Calculations on C6H18SSi2 (C2/c) (at 4 GPa) with rVV10 yield a mean electron effective mass of 0.79 electron masses.
With GGA-PBEsol, we obtain for Al<sub>6</sub>As<sub>6</sub>GaN (Cm, no. 8) (fixed GaAl<sub>6</sub>NP<sub>6</sub> cell) (remark: doubtful: the gap is so narrow that the bands may be inverted) a mean electron effective mass of 0.17 electron masses.
With r²SCAN+D3(BJ), we obtain for C3H5P3O8 (Cmc21) a mean electron effective mass of 2.00 electron masses.
Calculations on YAlCO (R-3m) (-1.6% uniaxial strain along [11-20]) with GGA-PBEsol (remark: doubtful) yield a mean electron effective mass of 0.37 electron masses.
Calculations on Bi<sub>2</sub>O<sub>6</sub>W (C2/m, no. 12) (-4.5% axial strain in the [010] direction) with AK13 (remark: doubtful) yield a mean electron effective mass of 1.84 electron masses.
With LDA, we obtain for rock-salt CaS (Fm-3m) a mean electron effective mass of 0.41 electron masses.
Calculations on B<sub>6</sub>InSb<sub>7</sub> (R3, no. 146) with GGA-PBEsol yield a mean electron effective mass of 0.31 electron masses.
Calculations on scheelite-type MoO<sub>4</sub>Sr (pressurized to 8 GPa) with r²SCAN yield a mean electron effective mass of 2.81 electron masses.
Calculations on AgAlS<sub>2</sub> (R-3m, no. 166) with mBJ yield a mean electron effective mass of 0.32 electron masses.
With PBEsol+D3(BJ), we obtain for C<sub>6</sub>H<sub>2</sub>B<sub>2</sub>Cl<sub>2</sub>O<sub>4</sub> (P-1, no. 2) (remark: doubtful) a mean electron effective mass of 2.41 electron masses.
With HSE, we obtain for In<sub>2</sub>S<sub>3</sub> (Cc, no. 9) (-4.5% axial strain along [010] at fixed cross-section) a mean electron effective mass of 0.23 electron masses.
With GGA-PBEsol, we obtain for Cd<sub>4</sub>STe<sub>4</sub>Zn (Cm, no. 8) a mean electron effective mass of 0.06 electron masses.